DFT results

Task: estimate the HSE06 result for BaCaB4F16 (space group C2/m).
Answer: CBM effective mass 0.93 mₑ

Task: estimate the r²SCAN result for Fr3Cu3Sb2 (space group R-3m).
Answer: CBM effective mass 0.36 mₑ

Task: estimate the PBEsol result for the (100) IrIn2 surface (space group I4/mcm) (thickness t = 12.8 Å).
Answer: mean nearest-neighbour (NN) spacing 2.708 angstrom, film thickness measured between the outermost atomic centers 12.21 angstrom and closest atom–atom distance 2.685 angstrom

Q: What does HSE06 give for a calcium substitutional on rubidium (Ca_{Rb}) in rubidium triiodide (space group Pnma) (substituted fraction x = 1/8)?
A: The calculated largest gap near EF is 1.139 eV and the calculated E_LUMO − E_HOMO is 0.000 eV.

Q: What does HSE06 give for Ba6Os2N6O (space group R-3)?
A: The maximum spin magnetic moment on a single atom is 0.756 μB.

Q: What does vdW-DF3-opt1 give for a lead substitutional on arsenic (Pb_{As}) in Y5As3 (space group P-31m) (substituted fraction x = 1/18)?
A: The DOS near EF (about ±0.4 eV) is 0.738 states/eV per atom.

Q: What does r2SCAN+D3(BJ) give for a neutral carbon vacancy (V_{C}) (3-fold site) in calcium squarate (space group I41/amd) (supercell size: 36 atoms)?
A: The net spin magnetic moment per cell is 2 μB and the maximum spin magnetic moment on a single atom is 0.705 μB.

Q: What does r²SCAN give for Ag2InGaS4 (space group C2/m)?
A: The volume is 22 Å³/atom.